PBEsol ΔSCF on HSE06 geometries predicts that a Si atom (bonded to 1 N at 1.82 Å and 3 Si at 2.37 to 2.42 Å; bonded to the added N; 2.0 Å into the Si from the interface) at a Si dangling bond (backed by three Si, a centre of the Pb family) with N in place of the Si (charge 0; 1.1 Å into the Si from the interface) in a stack of SiO2/Si(001) stack (structure 3) (remark: atoms' shifts narrowly missed their lab check; one small model of the interface; the frozen core made Si's shifts 12% too large in test molecules) has a ΔBE(Si 2p) vs. the interior mean of defect-free Si of 0.72 eV, a Si 2p initial-state shift with respect to the average binding energy in the interior of the silicon without the defect of 0.55 eV and a ΔBE(Si 2p), final-state term, w.r.t. mean line inside defect-free Si of 0.17 eV.